Simulation summary

Crystal; Space group; Theory; Remark; ΔE_mix vs. P3m1 TaZrCN and P3m1 VZrCN [meV atom⁻¹]
TaV3Zr4C4N4; P3m1; DFT (PBE); doubtful: it includes the strain energy of another functional's geometry; 4.218